{"compound": "cubic diamond (C)", "system": "ε_biax = +3% in the (001) plane, all other strains zero", "experiment": "unstrained C (diamond, Fd-3m): band gap 5.5 eV (298 K)", "method": "HSE06", "theoretical band gap E_g [eV]": 4.42}
{"compound": "KIn2CP", "space_group": "P4mm", "system": "-0.75% biaxial strain in the (110) plane", "method": "r2SCAN", "theoretical band gap E_g [eV]": 0.00}